Relaxed structures from a DFT study of the reaction Al(CH3CH(CH2)CH3)3* → Al(CH3CH(CH2)CH3)2* + CH3CH(CH2)CH3* on Al/Sc-terminated Al3Sc(111) precovered with 2.0 acac per nm²

They can include metastable forms and reference structures, such as a clean host or a free molecule. Learned potentials proposed many of the starting structures, and made any amorphous part.

A slab (Al84C20H28O8Sc28), relaxed in rev-vdW-DF2 with the first 56 atoms held:
168
Lattice="15.3199 0 0 -7.66 13.2674 0 0 0 27.5" pbc="T T F"
Sc 0 0 6
Al 7.66 0 6
Al 2.736 0.948 6
Al 10.396 0.948 6
Sc 5.471 1.895 6
Al 13.131 1.895 6
Al 0.547 2.843 6
Al 8.207 2.843 6
Al 3.283 3.791 6
Sc 10.943 3.791 6
Al -1.641 4.738 6
Al 6.019 4.738 6
Sc 1.094 5.686 6
Al 8.754 5.686 6
Al -3.83 6.634 6
Al 3.83 6.634 6
Al -1.094 7.581 6
Sc 6.566 7.581 6
Al 1.641 8.529 6
Al 9.301 8.529 6
Sc -3.283 9.477 6
Al 4.377 9.477 6
Al -0.547 10.424 6
Al 7.113 10.424 6
Al -5.471 11.372 6
Sc 2.189 11.372 6
Al -2.736 12.32 6
Al 4.924 12.32 6
Al 6.019 0.316 8.364
Al 13.678 0.316 8.364
Al 1.094 1.264 8.364
Sc 8.754 1.264 8.364
Al 3.83 2.211 8.364
Al 11.49 2.211 8.364
Sc -1.094 3.159 8.364
Al 6.566 3.159 8.364
Al 1.641 4.107 8.364
Al 9.301 4.107 8.364
Sc 4.377 5.054 8.364
Al 12.037 5.054 8.364
Al -0.547 6.002 8.364
Al 7.113 6.002 8.364
Al 2.189 6.95 8.364
Sc 9.848 6.95 8.364
Al -2.736 7.897 8.364
Al 4.924 7.897 8.364
Sc 0 8.845 8.364
Al 7.66 8.845 8.364
Al -4.924 9.793 8.364
Al 2.736 9.793 8.364
Al -2.189 10.74 8.364
Sc 5.471 10.74 8.364
Al 0.547 11.688 8.364
Al 8.207 11.688 8.364
Sc -4.377 12.636 8.364
Al 3.283 12.636 8.364
Sc 12.031 0.598 10.675
Al 7.1 1.558 10.738
Al 0.006 4.438 10.694
Sc 7.686 4.397 10.712
Al 10.409 5.348 10.747
Al 2.776 5.393 10.747
Al 0.531 7.328 10.746
Sc 3.269 8.199 10.691
Al 1.08 10.088 10.733
Al 4.364 0.65 10.762
Al -0.556 1.607 10.78
Sc 2.221 2.555 10.792
Al 12.579 3.449 10.804
Al 4.938 3.524 10.802
Sc -2.183 6.295 10.752
Al 5.475 6.315 10.78
Al 8.235 7.267 10.761
Al -4.351 8.221 10.772
Al -1.629 9.136 10.776
Al 5.994 9.168 10.797
Sc 8.733 10.095 10.784
Al -3.801 11.012 10.779
Al 3.842 11.031 10.754
Sc -1.106 11.995 10.76
Al 6.548 12 10.773
Al -6.047 12.96 10.781
Al 1.628 12.975 10.757
Al 9.831 2.486 10.85
Sc 1.097 5.719 12.998
Al 8.753 5.768 12.965
Al 11.419 6.632 13.048
Al -5.44 11.428 13.001
Sc 2.178 11.371 13.042
Al 10.42 0.857 13.144
Sc 5.445 1.904 13.128
Al 13.096 1.891 13.084
Al 0.497 2.925 13.06
Al 6.046 4.766 13.136
Al -0.392 10.336 13.076
Al -2.736 12.335 13.143
Al 7.679 0.042 13.21
Sc 15.255 0.032 13.165
Al 2.778 0.895 13.205
Al -1.529 4.712 13.173
Al 3.825 6.653 13.234
Al -1.001 7.558 13.201
Sc 6.568 7.658 13.157
Al 9.412 8.446 13.245
Al 4.256 9.484 13.154
Al 4.893 12.286 13.22
Al 8.126 2.802 13.271
Sc 10.92 3.789 13.349
Al 1.646 8.527 13.294
Al 6.99 10.504 13.28
Al 3.305 4 13.371
Sc -3.185 9.475 13.411
O 1.108 1.455 14.336
O 8.37 11.584 14.378
O 3.855 1.571 14.567
O 7.004 9.192 14.577
O -2.682 11.197 14.713
O 9.282 3.371 14.752
C 8.318 8.735 15.074
C 3.481 2.882 15.168
O 11.921 4.133 15.16
O -3.226 8.609 15.311
H 5.557 3.375 15.538
H 7.52 6.725 15.47
C 1.135 2.063 15.601
C -6.364 11.13 15.575
H -0.962 2.419 15.836
C 8.983 9.809 15.84
C 2.228 2.765 15.949
H -5.128 12.873 15.877
C 8.083 7.53 15.978
C -2.453 11.338 16.009
H 4.926 0.193 16.126
C 4.607 3.311 16.089
C 9.252 3.311 16.075
H -1.045 12.938 16.064
H 7.486 2.102 16.154
H 9.047 7.088 16.282
C -0.13 1.93 16.375
C 11.625 4.024 16.406
C -5.777 12.187 16.446
H -0.425 0.875 16.503
H 4.405 4.317 16.493
C -2.952 8.957 16.513
C -2.036 12.688 16.487
C 7.955 2.932 16.707
H 7.257 3.784 16.669
H 9.533 9.506 16.735
H 4.73 2.608 16.936
H 2.189 3.299 16.904
C 10.354 3.621 16.861
H -1.772 4.821 16.93
H 7.516 7.824 16.881
C -2.578 10.265 16.881
H -6.562 12.798 16.918
H -5.181 11.723 17.244
H -0.023 2.391 17.366
C 12.711 4.298 17.411
H -2.143 7.204 17.407
H -3.913 7.258 17.393
C -3.011 7.869 17.547
H -1.976 12.719 17.582
H 8.092 2.645 17.757
H 13.086 3.347 17.823
H 10.215 3.545 17.94
H -2.363 10.456 17.933
H 12.335 4.891 18.258
H -2.991 8.258 18.573
